Calculated properties

(02-21) Ni12Be5AlSi6 surface (space group P3, #143), NSP calculation | r2SCAN | surface energy 2.24 J/m²
(105) Nb2Fe surface (space group I4/mmm, #139) | r2SCAN | surface energy 2.50 J/m²
(01-12) strontium nitride surface (space group R-3c, #167) | r2SCAN | surface energy 0.67 J/m²
Co2Rh3 (space group P-3m1), (0001) surface | r2SCAN | surface energy 1.60 J/m²
(103) TaRhCu surface (space group I4mm, #107) | r2SCAN | surface energy 2.47 J/m²
(11-20) La4Tc3O12 surface (space group R-3, #148) | r2SCAN | surface energy 1.36 J/m²
(001) ZrNb3Mn8 surface (space group P-4m2, #115) | r2SCAN | surface energy 2.34 J/m²
LuBiMn2Si2O10 (space group C2), (100) surface | r2SCAN | surface energy 0.74 J/m²
(211) BaTaO3 surface (space group Pm-3m, #221) | PBEsol | surface energy 1.41 J/m²
(01-15) Tl4Sb4TeS7 surface (space group R3m, #160) | r2SCAN+rVV10 | surface energy 0.29 J/m²
(114) Mo3Mn surface (space group P4/mmm, #123) | r2SCAN | surface energy 2.82 J/m²
(111) YPd4Au7 surface (space group P-1, #2) | r2SCAN | surface energy 1.14 J/m²